crystal, symmetry, case, method, result
Co-Ni-Cu compound CoNiCu2, P-6m2, "Co-site Zn, dopant: Zn, 12.5%", r²SCAN, lattice constant a 2.481 Å; lattice constant c 16.70 Å; mean distance from the doped site to its 12 nearest neighbours 2.525 Å; change in volume per atom 0.466 %
YScTe3 (yttrium scandium telluride), P2_1/m, -, HSE, lattice constant a 7.297 Å; lattice constant b 4.248 Å; lattice constant c 10.92 Å; density 5.181 g/cm³; mean distance to the nearest neighbour 2.934 Å; β of the conventional cell 101.8 °
Zn2AlTe4 (zinc aluminum telluride), P-42m, "Al-site Sn, 1-in-4 replacement", r²SCAN, lattice constant a 6.090 Å; lattice constant c 5.815 Å; mean distance from the doped site to its 4 nearest neighbours 2.775 Å; change in volume per atom 1.410 %
Hf2Zr2S5Te3, -, 2D sheet, r²SCAN, lattice constant a 3.738 Å; lattice constant b 13.13 Å; height between the outermost atoms 3.905 Å